DFT results

| Formula | Symmetry | Case | Method | Remark | Isotropic ¹⁴N hyperfine coupling a [MHz] | Axial ¹⁴N hyperfine coupling b (A∥ = a + 2b) [MHz] | Quadrupole coupling eQVzz/h of ¹⁴N [MHz] | Field-gradient asymmetry η | Net spin on the atom (in its Voronoi cell) [electrons] | Net s spin on the atom (in its PAW sphere) [electrons] |
|---|---|---|---|---|---|---|---|---|---|---|
| wurtzite AlN | P63mc | Sc on Al's site next to interstitial H, charge 0, spin 1/2, about Cs symmetry, nucleus: N with 3 Al at 1.87 to 1.88 Å, 1 Sc at 2.11 Å and 1 H at 2.15 Å, 2.15 Å from the atom with the most spin | HSE06 | this charge is never the stable one | 10.3 | 3.73 | -0.76 | 0.18 | 0.066 | 0.004 |